DFT results

crystal  symmetry  case  theory  remark  result
Mg<sub>2</sub>ZnSi<sub>3</sub>N<sub>6</sub>  Cm  -  PET-OMAD-S+D3(BJ) (machine-learned potential)  -  enthalpy of formation -0.9 eV/atom
tantalum iridium telluride (TaIrTe<sub>4</sub>)  -  Nb<sub>Ta</sub> in a sheet, 16.7% Nb  r2SCAN  -  thickness between the outermost atoms 3.995 Å; mean distance between the dopant and its 8 nearest neighbours 2.892 Å; relative change in area per atom -0.031 %
ordered CaAs<sub>2.5</sub>P<sub>0.5</sub>  Cm  -  optB88-vdW  -  atomic volume 23 Å^3/atom
(11-20) Li<sub>2</sub>AlGa<sub>2</sub>As surface  P3m1  8.5 Å film  SevenNet-l3i5 (machine-learned potential)  -  surface energy σ 0.5 J/m^2
Bi<sub>2</sub>Sb<sub>2</sub>Se<sub>3</sub>Te<sub>3</sub>  -  I<sub>Te</sub> (site 2 of 3) in a sheet, 1 in 6  PBEsol  doubtful  total magnetic moment per cell 0.258 μB; largest local magnetic moment (spin contribution) 0.014 μB
ilmenite-type LiAsO3  R-3  neutral Li vacancy, 40-atom cell  PBEsol  -  total magnetic moment per cell 0.977 μB; largest local magnetic moment (spin contribution) 0.053 μB
LaRhIn5  P4/mmm  Cd substituting for In (12-fold site), 1 in 20  r2SCAN  -  density of electronic states g(E) within roughly 0.4 eV on either side of the Fermi level 0.332 states/eV per atom
(11-20) rhombohedral aluminum carbide surface  R-3m  6.7 Å film  PBEsol  -  valence band maximum below the vacuum level 4.8 eV
TaMoS<sub>4</sub>  P-6m2  neutral V<sub>S</sub> (next to 3 Mo), 24-atom cell, from the pure elements  MACE-MPA-0 (machine-learned potential)  doubtful: it includes the strain energy of another functional's geometry  defect formation energy 2.5 eV
TiCoGe<sub>2</sub>Si<sub>2</sub>  R3m  -  PBE  -  unit-cell parameter a 3.717 Å; unit-cell parameter c 23.61 Å
NaCdP  P6<sub>3</sub>mc  neutral V<sub>Cd</sub>, 24-atom cell  r2SCAN  -  average displacement of first-nearest-neighbor atoms away from the defect site 0.031 Å; largest displacement of a host atom 0.204 Å
(100) monoclinic aluminum niobate surface  -  17.4 Å film  PBEsol  -  surface energy σ 1.5 J/m^2